Computed values

With transition-state theory on r2SCAN-D4//PBE0-D3(BJ), we obtain for the gas-phase reaction AsH2Ph → AsH + C6H6 (remark: not checked against measurements; the program warned about an electronic state; the products need a change of spin) a log10 k∞ (s⁻¹) at 200 °C of -6.9, a log10 k∞ (s⁻¹) at 300 °C of -3.3 and a log10 k∞ (s⁻¹) at 400 °C of -0.8.

With transition-state theory on CCSD(T)//PBE0-D3(BJ), we obtain for the gas-phase reaction BH2(NHtBu) → BH + tBuNH2 (remark: not checked against measurements; the saddle lies below the separated products) a log10 k∞ (s⁻¹) at 200 °C of -35.0, a log10 k∞ (s⁻¹) at 300 °C of -25.9 and a log10 k∞ (s⁻¹) at 400 °C of -20.0.

With transition-state theory on CCSD(T)//PBE0-D3(BJ), we obtain for the gas-phase reaction W(O)HCl3 → WOCl2 + HCl (remark: not checked against measurements; the products need a change of spin) a log10 k∞ (s⁻¹) at 200 °C of -4.9, a log10 k∞ (s⁻¹) at 300 °C of -1.5 and a log10 k∞ (s⁻¹) at 400 °C of 0.9.

Calculations on the gas-phase reaction SiH3(nPr) → SiH2 + C3H8 with transition-state theory on PBE0-D3(BJ) (remark: not checked against measurements) yield a log10 k∞ (s⁻¹) at 200 °C of -17.3, a log10 k∞ (s⁻¹) at 300 °C of -11.9 and a log10 k∞ (s⁻¹) at 400 °C of -8.1.

With transition-state theory on CCSD(T)//PBE0-D3(BJ), we obtain for the gas-phase reaction Mo(NMe2)4 → MoH(NMe2)3 + MeN=CH2 (remark: not checked against measurements; the saddle lies below the separated products; a ground state's spin is unsure; the products need a change of spin) a log10 k∞ (s⁻¹) at 200 °C of 1.1, a log10 k∞ (s⁻¹) at 300 °C of 3.6 and a log10 k∞ (s⁻¹) at 400 °C of 5.1.

With transition-state theory on r2SCAN-D4//PBE0-D3(BJ), we obtain for the gas-phase reaction AlMe2(NiPr2) → AlHMe2 + iPrN=CMe2 (remark: not checked against measurements; the saddle lies below the separated products) a log10 k∞ (s⁻¹) at 200 °C of 0.5, a log10 k∞ (s⁻¹) at 300 °C of 2.7 and a log10 k∞ (s⁻¹) at 400 °C of 4.3.

With transition-state theory on r2SCAN-D4//PBE0-D3(BJ), we obtain for the gas-phase reaction Sn(iPr)Cl3 → SnHCl3 + propene (remark: not checked against measurements) a log10 k∞ (s⁻¹) at 200 °C of -20.0, a log10 k∞ (s⁻¹) at 300 °C of -14.1 and a log10 k∞ (s⁻¹) at 400 °C of -10.0.

Calculations on the gas-phase reaction HfCp(NMe2)3 → HfCpH(NMe2)2 + MeN=CH2 with transition-state theory on PBE0-D3(BJ) (remark: not checked against measurements) yield a log10 k∞ (s⁻¹) at 200 °C of -9.8, a log10 k∞ (s⁻¹) at 300 °C of -5.9 and a log10 k∞ (s⁻¹) at 400 °C of -3.1.

Calculations on the gas-phase reaction Cd(NEt2)2 → CdH(NEt2) + EtN=CHMe with transition-state theory on CCSD(T)//PBE0-D3(BJ) (remark: not checked against measurements) yield a log10 k∞ (s⁻¹) at 200 °C of -6.6, a log10 k∞ (s⁻¹) at 300 °C of -3.1 and a log10 k∞ (s⁻¹) at 400 °C of -0.7.

With transition-state theory on PBE0-D3(BJ), we obtain for the gas-phase reaction Ge(NHMe)4 → GeH(NHMe)3 + HN=CH2 (remark: not checked against measurements) a log10 k∞ (s⁻¹) at 200 °C of -20.6, a log10 k∞ (s⁻¹) at 300 °C of -14.7 and a log10 k∞ (s⁻¹) at 400 °C of -10.6.

With transition-state theory on CCSD(T)//PBE0-D3(BJ), we obtain for the gas-phase reaction SbH2(NHMe) → SbH3 + HN=CH2 (remark: not checked against measurements) a log10 k∞ (s⁻¹) at 200 °C of -20.9, a log10 k∞ (s⁻¹) at 300 °C of -15.0 and a log10 k∞ (s⁻¹) at 400 °C of -10.8.

Calculations on the gas-phase reaction WHBr3 → WBr2 + HBr with transition-state theory on ωB97M-V//PBE0-D3(BJ) (remark: not checked against measurements; spin-contaminated; the products need a change of spin) yield a log10 k∞ (s⁻¹) at 200 °C of -18.6, a log10 k∞ (s⁻¹) at 300 °C of -12.9 and a log10 k∞ (s⁻¹) at 400 °C of -8.8.

With transition-state theory on PBE0-D3(BJ), we obtain for the gas-phase reaction GaCl2(NHEt) → GaHCl2 + HN=CHMe (remark: not checked against measurements) a log10 k∞ (s⁻¹) at 200 °C of -4.9, a log10 k∞ (s⁻¹) at 300 °C of -1.8 and a log10 k∞ (s⁻¹) at 400 °C of 0.4.

Calculations on the gas-phase reaction BH2(OSiMe3) → BH + SiMe3(OH) with transition-state theory on r2SCAN-D4//PBE0-D3(BJ) (remark: not checked against measurements; the saddle lies below the separated products; the program warned about an electronic state) yield a log10 k∞ (s⁻¹) at 200 °C of -38.9, a log10 k∞ (s⁻¹) at 300 °C of -29.0 and a log10 k∞ (s⁻¹) at 400 °C of -22.1.

Calculations on the gas-phase reaction SnH3(SiH3) → SnH2 + SiH4 with transition-state theory on CCSD(T)//PBE0-D3(BJ) (remark: not checked against measurements) yield a log10 k∞ (s⁻¹) at 200 °C of -2.2, a log10 k∞ (s⁻¹) at 300 °C of 0.5 and a log10 k∞ (s⁻¹) at 400 °C of 2.4.

Calculations on the gas-phase reaction BiH2(NiPr2) → BiH + HNiPr2 with transition-state theory on CCSD(T)//PBE0-D3(BJ) (remark: not checked against measurements; the products need a change of spin) yield a log10 k∞ (s⁻¹) at 200 °C of -0.7, a log10 k∞ (s⁻¹) at 300 °C of 1.7 and a log10 k∞ (s⁻¹) at 400 °C of 3.4.